Computed values

Task: estimate the r²SCAN+rVV10, with faces that a learned potential relaxed and DFT didn't result for Zn3Al2Sn3As8 (I-43m, #217).
Answer: formation energy of a 5 nm particle, from slabs that a learned potential relaxed and DFT didn't -0.133 eV per atom

Task: estimate the r²SCAN+rVV10, with faces that a learned potential relaxed and DFT didn't result for SrNdCoSi (P4/nmm, #129).
Answer: formation energy of a 5 nm particle, from slabs that a learned potential relaxed and DFT didn't -0.279 eV per atom

Q: What does PBEsol, with faces that a learned potential relaxed and DFT didn't give for Ti2Nb2N5 (Cmcm, #63)?
A: The formation energy of a 5 nm particle, from slabs that a learned potential relaxed and DFT didn't is -1.270 eV per atom.

Q: What does r²SCAN, with faces that a learned potential relaxed and DFT didn't give for ordered ZrSe0.5S0.5 (P42/n, #86)?
A: The formation energy of a 5 nm particle, from slabs that a learned potential relaxed and DFT didn't is -1.178 eV per atom.

Q: What does r²SCAN+rVV10, with faces that a learned potential relaxed and DFT didn't give for Li5Al3Se6I2 (I-43m)?
A: The formation energy of a 5 nm particle, from slabs that a learned potential relaxed and DFT didn't is -1.140 eV per atom.

Task: estimate the r²SCAN, with faces that a learned potential relaxed and DFT didn't result for Sc27GeN24 (P3m1, #156) (face: (1 0 15)).
Answer: formation energy of a 5 nm particle, from slabs that a learned potential relaxed and DFT didn't -1.817 eV per atom

Task: estimate the r²SCAN, with faces that a learned potential relaxed and DFT didn't result for Hf5BN3 (R-3m, #166).
Answer: formation energy of a 5 nm particle, from slabs that a learned potential relaxed and DFT didn't -1.141 eV per atom

Q: What does r²SCAN, with faces that a learned potential relaxed and DFT didn't give for ZrAsP (P4/nmm)?
A: The formation energy of a 5 nm particle, from slabs that a learned potential relaxed and DFT didn't is -0.805 eV per atom.

Q: What does r²SCAN+U, with faces that a learned potential relaxed and DFT didn't give for MgV2O6 (Pbcn, #60)?
A: The formation energy of a 5 nm particle, from slabs that a learned potential relaxed and DFT didn't is -2.476 eV per atom.

Task: estimate the r²SCAN+rVV10, with faces that a learned potential relaxed and DFT didn't result for Cs2MnSe2 (P42/m, #84).
Answer: formation energy of a 5 nm particle, from slabs that a learned potential relaxed and DFT didn't -1.184 eV per atom

Task: estimate the r²SCAN, with faces that a learned potential relaxed and DFT didn't result for K2Si2O5 (I4/mcm, #140).
Answer: formation energy of a 5 nm particle, from slabs that a learned potential relaxed and DFT didn't -2.577 eV per atom

Q: What does r²SCAN, with faces that a learned potential relaxed and DFT didn't give for Gd2GaTaO7 (Imma, #74) (face: (0 0 1))?
A: The formation energy of a 5 nm particle, from slabs that a learned potential relaxed and DFT didn't is -3.074 eV per atom.

Task: estimate the r²SCAN+rVV10, with faces that a learned potential relaxed and DFT didn't result for KCa2PdSbO6 (C2/c, #15).
Answer: formation energy of a 5 nm particle, from slabs that a learned potential relaxed and DFT didn't -2.009 eV per atom

Q: What does r²SCAN+rVV10, with faces that a learned potential relaxed and DFT didn't give for PbS (C2/m, #12)?
A: The formation energy of a 5 nm particle, from slabs that a learned potential relaxed and DFT didn't is -0.537 eV per atom.

Task: estimate the PBEsol, with faces that a learned potential relaxed and DFT didn't result for CsMgMnSbO6 (P-1, #2).
Answer: formation energy of a 5 nm particle, from slabs that a learned potential relaxed and DFT didn't -1.802 eV per atom

Q: What does r²SCAN, with faces that a learned potential relaxed and DFT didn't give for orthorhombic DyAlO3?
A: The formation energy of a 5 nm particle, from slabs that a learned potential relaxed and DFT didn't is -3.528 eV per atom.